First-principles data

According to B3LYP-D3(BJ), GeH(NMe2)3, 120 °C has an energy change for the reaction on oxide of -0.52 eV.
According to VASP (PBEsol), CdTe, doped with 10^18.35 cm⁻³ As, grown at 950 °C with anion share 0.42 and 10^0 bar of hydrogen has a log10 hole carrier concentration (cm-3) of 18.21, a log₁₀(compensating charge density/cm⁻³) of 15.62, a common logarithm of the solubility per cubic centimeter of 19.56 and a dopant chemical potential relative to saturation of -0.451 eV.
According to HSE, InAlS3 [No. 169] has a net magnetic moment μ of 0.0 μB per atom.
At the r²SCAN level, BaMgBiF [No. 129] shows a formation energy per atom of -2.1 eV per atom.